With r2SCAN meta-GGA, we obtain for monoclinic NbVO5 (Cm, monoclinic) a shortest distance between two atoms of 1.600 Å. Calculations on monoclinic Ba2LaNbO6 (C2/m, monoclinic) with DFT (PBEsol) yield a shortest distance between two atoms of 2.000 Å. With DFT (PBE), we obtain for monoclinic lead sesquioxide (P21/c, monoclinic) a shortest distance between two atoms of 2.146 Å. Calculations on Co2CuAl (C2/c) with DFT (PBEsol) yield a shortest distance between two atoms of 2.443 Å. Calculations on MgLa2TiO6 (P21/c) with DFT (PBEsol) yield a shortest distance between two atoms of 1.955 Å. With DFT (PBEsol), we obtain for monoclinic Pt2GeSi (P21/m, monoclinic) a shortest distance between two atoms of 2.406 Å. With DFT (PBEsol), we obtain for monoclinic Mg2Be4P3N (Cm, monoclinic) a shortest distance between two atoms of 1.746 Å. Calculations on CoNiSi4 (C2/m) with DFT (PBE) yield a shortest distance between two atoms of 2.298 Å. Calculations on monoclinic CsBSe3 (P21/c, monoclinic) with DFT (PBE) yield a shortest distance between two atoms of 2.054 Å. Calculations on CdSiO3 (C2/m) with DFT (PBE) yield a shortest distance between two atoms of 1.606 Å. Calculations on monoclinic Ni3Sn3Bi (Cm, monoclinic) with r2SCAN meta-GGA yield a shortest distance between two atoms of 2.543 Å. With r2SCAN meta-GGA, we obtain for monoclinic MgSc2GeO6 (P21/c, monoclinic) a shortest distance between two atoms of 1.860 Å. With DFT (PBE), we obtain for GeSiC (C2/m) a shortest distance between two atoms of 1.533 Å. Calculations on monoclinic NiFe (C2, monoclinic) with DFT (PBEsol) yield a shortest distance between two atoms of 2.453 Å. Calculations on monoclinic hafnium titanate (C2/m, monoclinic) with DFT (PBEsol) yield a shortest distance between two atoms of 1.883 Å. With DFT (PBEsol), we obtain for monoclinic Hg5SeTe4 (Cm, monoclinic) a shortest distance between two atoms of 2.659 Å. With DFT (PBEsol), we obtain for Ni3Zn2Sn2 (C2/m) a shortest distance between two atoms of 2.414 Å. With DFT (PBEsol), we obtain for Cd3ZnTe4 (Cm) a shortest distance between two atoms of 2.646 Å. With DFT (PBEsol), we obtain for monoclinic ScCu2InO4 (C2/m, monoclinic) a shortest distance between two atoms of 1.817 Å. With DFT (PBE), we obtain for Te2As2S (C2/m) a shortest distance between two atoms of 2.480 Å. Calculations on Sn2Sb2Te5 (Cm) with DFT (PBEsol) yield a shortest distance between two atoms of 2.934 Å. With DFT (PBE), we obtain for monoclinic La2NiSnO6 (P21/c, monoclinic) a shortest distance between two atoms of 2.091 Å. With DFT (PBE), we obtain for HgZn3S4 (Cm) a shortest distance between two atoms of 2.340 Å. With DFT (PBE), we obtain for M'-YTaO4 (P2/c) a shortest distance between two atoms of 1.877 Å. Calculations on monoclinic Na2ZnSnO4 (C2/m, monoclinic) with DFT (PBEsol) yield a shortest distance between two atoms of 2.058 Å. Calculations on H-lanthanum borate with DFT (PBE) yield a shortest distance between two atoms of 1.381 Å. Calculations on ZrHfO4 (P21/m) with DFT (PBEsol) yield a shortest distance between two atoms of 2.052 Å. Calculations on monoclinic Mn2Fe2Co (Cm, monoclinic) with DFT (PBEsol) yield a shortest distance between two atoms of 2.412 Å. Calculations on wolframite-type MgWO4 (P2/c) with DFT (PBE) yield a shortest distance between two atoms of 1.813 Å. With DFT (PBEsol), we obtain for In4AlN5 (C2/m) a shortest distance between two atoms of 2.145 Å. With DFT (PBE), we obtain for monoclinic WMo2Ni2 (C2/m, monoclinic) a shortest distance between two atoms of 2.596 Å. With DFT (PBEsol), we obtain for monoclinic GST (Cm, monoclinic) a shortest distance between two atoms of 2.740 Å.